DFT results

Within rev-vdW-DF2, gaseous Al2(C4H11N2)2(Me)4 (C4H11N2 has SMILES CC(C)(C)N[NH-]) (from the crystal with space group Pca21, 4 formula units per primitive cell, hypothetical packing copied from the Ga analogue, an ordered model of a disordered crystal) is found to have a total dipole moment of 0.00 D, an Al-C bond length (avg.) of 1.972 Å and an Al-N bond length (avg.) of 1.981 Å.

Within scalar-relativistic r2SCAN, a two-atom system of uncharged Fe and Rb in free space (lowest electronic state found, positive when Rb carries the partial positive charge) is found to have an electric dipole moment at an internuclear distance of 0.25 Å of 3.05 D, an electric dipole moment at an internuclear distance of 0.3 Å of 3.01 D, an electric dipole moment at an internuclear distance of 0.35 Å of 1.74 D, an electric dipole moment at an internuclear distance of 0.4 Å of 3.49 D, an electric dipole moment at an internuclear distance of 0.45 Å of 2.89 D and an electric dipole moment at an internuclear distance of 0.5 Å of 1.18 D.

gaseous Hf(OSiH2OSiH2(cyclo[CHCHCHCHCH]))Cl3 was studied in ωB97X-D3(BJ), where its permanent dipole moment equals 3.47 D.

Within ωB97M-V without VV10//ωB97X-D3(BJ), gaseous Ni(EtCp)F (name: (ethylcyclopentadienyl)fluoronickel) is found to have a total dipole moment of 3.61 D.